amorphous HfO2 with 6.7 OH per nm², reaction O-H* + Mo(NMe2)4 → O-Mo(NMe2)3* + HNMe2 (Mo(NMe2)4 = tetrakis(dimethylamido)molybdenum), 1.19 nm² cell
functional: ωB97M-V//r2SCAN+rVV10
remark: r2SCAN+rVV10 missed its lab check on barriers; a spin crossing wasn't calculated; its electronic state is in doubt; one patch of a glass that a learned potential made; the path was followed in a higher electronic state
transition-state energy (relative to the separated reactants): -1.41 eV

TiN (100), bare, reaction MoO2Cl2 → MoO2Cl* + Cl* at a full inhibitor layer of hexafluoroacetylacetone (enol) (bound by Hhfac → C5HO2F6* + ½ H2; 2.8 per nm²), less one molecule per cell,, 1.78 nm² cell
functional: optB88-vdW//r2SCAN+rVV10
remark: not checked against measurements; its electronic state is in doubt
transition-state energy (relative to the separated reactants): -1.96 eV
activation barrier (from the adsorbed state): 0.61 eV
shift of the transition-state energy by the inhibitor (inhibited less uninhibited surface, each at its best site): 1.52 eV
reaction energy (from the separated reactants to the adsorbed products): -2.12 eV

amorphous SiO2 with 4.1 OH per nm², reaction O-H* + HfCl4 → O-HfCl3* + HCl at a full inhibitor layer of (dimethylamino)dimethyl(octyl)silane (bound by SiMe2(nOct)(NMe2) + H* → SiC10H23* + C2H7N; 2.8 per nm²), 1.45 nm² cell
functional: HSE06-D3(BJ)//r2SCAN+rVV10
remark: not checked against measurements; one patch of a glass that a learned potential made; the slab has a lower form
transition-state energy (relative to the separated reactants): 1.60 eV
activation barrier (from the adsorbed state): 2.38 eV
shift of the transition-state energy by the inhibitor (inhibited less uninhibited surface, each at its best site): 2.33 eV
reaction energy (from the separated reactants to the adsorbed products): 1.48 eV
reaction energy (from the separated reactants to the separated products): 0.97 eV

bare Cu(111), reaction HfCp(NMe2)3 → C11H22HfN3* + H* (by C-H scission; HfCp(NMe2)3 = (cyclopentadienyl)tris(dimethylamido)hafnium) at a full inhibitor layer of thiophene (bound by thiophene → C4H3S* + ½ H2; 4.7 per nm²), 1.48 nm² cell
functional: r2SCAN+rVV10
remark: not checked against measurements
transition-state energy (relative to the separated reactants): 1.38 eV
activation barrier (from the adsorbed state): 2.08 eV
shift of the transition-state energy by the inhibitor (inhibited less uninhibited surface, each at its best site): 2.02 eV

clean W(110), reaction [C4H10O3Si]H* + Hf(NMe2)4 → [C4H10O3Si]Hf(NMe2)3* + HNMe2 (Hf(NMe2)4 = tetrakis(dimethylamido)hafnium) at a full inhibitor layer of butyltrihydroxysilane (bound by Si(nBu)(OH)3 → SiC4H11O3* + ½ H2; 5.4 per nm²), less one molecule per cell,, 1.48 nm² cell
functional: r2SCAN+rVV10
remark: not checked against measurements; the reference layer relaxed to a lower form
transition-state energy (relative to the separated reactants): 0.60 eV
activation barrier (from the adsorbed state): 1.21 eV
reaction energy (from the separated reactants to the adsorbed products): -0.04 eV
reaction energy (from the separated reactants to the separated products): 0.07 eV

bare Ru(0001), reaction Ru(tmm)(CO)3 → Ru(tmm)(CO)2* + CO* (Ru(tmm)(CO)3 = tricarbonyl(trimethylenemethane)ruthenium) at a full inhibitor layer of phenol (bound by phenol → C6H5O* + ½ H2; 2.5 per nm²), 1.57 nm² cell
functional: optB88-vdW//r2SCAN+rVV10
remark: not checked against measurements; the inhibitors move aside, over an unknown barrier; the top may be a constrained point on the way into the layer
transition-state energy (relative to the separated reactants): 0.57 eV
shift of the transition-state energy by the inhibitor (inhibited less uninhibited surface, each at its best site): 3.72 eV

amorphous Si$_3$N$_4$, surface groups: 4.3 NH$_2$/nm² + 4.3 NH/nm², reaction Si(NCO)4 → SiC4N4O4* (in which the surface's Si-N bond parts), 1.16 nm² cell
functional: rev-vdW-DF2//r2SCAN+rVV10
remark: r2SCAN+rVV10 missed its lab check on barriers; its edge-sharing tetrahedra may be unusually reactive; one patch of a glass that a learned potential made; the reference surface relaxed to a lower form; the slab has a lower form; the surface rearranged as it relaxed
transition-state energy (relative to the separated reactants): -0.12 eV

native-oxide model for ruthenium consisting of a disordered RuO$_2$ layer on Ru(0001) with 3.8 OH per square nanometre, reaction Ru(EtCp)2 → C14H17Ru* + H* (by C-H scission; Ru(EtCp)2 = bis(ethylcyclopentadienyl)ruthenium) at a full inhibitor layer of butanethiol (bound by BuSH + OH* → C4H9S* + H2O; 3.8 per nm²), less one molecule per cell,, 1.57 nm² cell
functional: r2SCAN+rVV10
remark: not checked against measurements; an unconfirmed saddle; its electronic state is in doubt; one patch of a glass that a learned potential made; the reference layer relaxed to a lower form
transition-state energy (relative to the separated reactants): 1.32 eV
activation barrier (from the adsorbed state): 2.23 eV
shift of the transition-state energy by the inhibitor (inhibited less uninhibited surface, each at its best site): 1.74 eV

amorphous MoO3 with 4.1 OH per nm² (a model of molybdenum's native oxide), reaction O-H* + Ru(EtCp)2 → O-Ru(EtCp)* + EtCpH (Ru(EtCp)2 = bis(ethylcyclopentadienyl)ruthenium) at a full inhibitor layer of ethanol (bound by EtOH + OH* → C2H5O* + H2O; 3.4 per nm²), less one molecule per cell,, 1.46 nm² cell
functional: HSE06-D3(BJ)//r2SCAN+rVV10
remark: not checked against measurements; from a constrained structure, not a true saddle; one patch of a glass that a learned potential made
transition-state energy (relative to the separated reactants): 0.86 eV
shift of the transition-state energy by the inhibitor (inhibited less uninhibited surface, each at its best site): 1.01 eV

hydroxylated wurtzite ZnO(0001), with 5.6 bridging OH per nm², reaction HfCl4 → HfCl3* + Cl* at a full inhibitor layer of butanethiol (bound by BuSH + OH* → C4H9S* + H2O; 5.5 per nm²), 1.44 nm² cell
functional: rev-vdW-DF2//r2SCAN+rVV10
remark: not checked against measurements; a higher saddle may lie on the way; an unconfirmed saddle; other bonds change too; the polar slab has an unscreened field
transition-state energy (relative to the separated reactants): 2.28 eV
activation barrier (from the adsorbed state): 2.57 eV

amorphous Si2N2O with 1.7 NH2, 3.4 OH and 3.4 NH per nm², reaction O-H* + Hf(NMe2)4 → O-Hf(NMe2)3* + HNMe2 (Hf(NMe2)4 = tetrakis(dimethylamido)hafnium) at a full inhibitor layer of (dimethylamino)trimethylsilane (bound by SiMe3(NMe2) + H* → SiC3H9* + C2H7N; 2.5 per nm²), 1.18 nm² cell
functional: rev-vdW-DF2//r2SCAN+rVV10
remark: not checked against measurements; from a constrained structure, not a true saddle; its edge-sharing tetrahedra may be unusually reactive; one patch of a glass that a learned potential made; the slab has a lower form
transition-state energy (relative to the separated reactants): 3.75 eV
activation barrier (from the adsorbed state): 4.30 eV
shift of the transition-state energy by the inhibitor (inhibited less uninhibited surface, each at its best site): 4.89 eV

Si$_{0.5}$Ge$_{0.5}$(100) terminated with OH on the Si atom and H on the Ge atom of every dimer, on alternate sides of the row, reaction MoF6 → MoF6* (in which the surface's Si-Ge bond parts), 1.22 nm² cell
functional: HSE06-D3(BJ)//r2SCAN+rVV10
remark: r2SCAN+rVV10 missed its lab check on barriers; a spin crossing wasn't calculated; its electronic state is in doubt; one random arrangement of the alloy; the path was followed in a higher electronic state
transition-state energy (relative to the separated reactants): -0.68 eV